Computed values

When ordered PbSe0.5S0.5 [R-3m, no. 166] (temperature: 600, bands: hse06, doping: 20) is calculated with Boltzmann transport with scattering in proportion to the density of states (r2SCAN's bands fitted to HSE06's, with spin-orbit coupling), the Seebeck coefficient with 10²⁰ electrons per cm³ at 600 K, with scattering in proportion to the density of states is -32 μV/K and the Seebeck coefficient with 10²⁰ holes per cm³ at 600 K, with scattering in proportion to the density of states is 27 μV/K.
We ran Boltzmann transport with scattering in proportion to the density of states (r2SCAN's bands fitted to HSE06's, with spin-orbit coupling) on Bi2SnTe4 [R-3m, no. 166] (temperature: 600, bands: hse06, doping: 20) and found that its Seebeck coefficient with 10²⁰ electrons per cm³ at 600 K, with scattering in proportion to the density of states is -28 μV/K and its Seebeck coefficient with 10²⁰ holes per cm³ at 600 K, with scattering in proportion to the density of states is 15 μV/K.